Q: What does GGA-PBEsol give for the ordered Hf$_{0.25}$Ti$_{0.75}$(100) surface (Imm2, no. 44) (6.0 Å thick film)?
A: The mean distance to the nearest neighbour is 2.759 Å, the distance between the film's outermost nuclei is 4.332 Å and the shortest distance between two atoms is 2.735 Å.

Q: What does r2SCAN+D3(BJ) give for a two-dimensional structure of NbWSe$_{4}$ (C2/m, no. 12) (1 monolayer)?
A: The mean distance to the nearest neighbour is 2.545 Å, the height between the outermost atoms is 3.394 Å, the lattice constant a is 3.390 Å and the lattice constant b is 5.868 Å.